First-principles data

[PBE+D3(BJ)] orthorhombic MoSeTe (Pmma), sheet, thickness 1 layer: electron affinity χ = 3.77 eV
[PBE+D3(BJ)] WSSe (P-3m1), sheet, 3 layers (remark: doubtful): electron affinity χ = 4.27 eV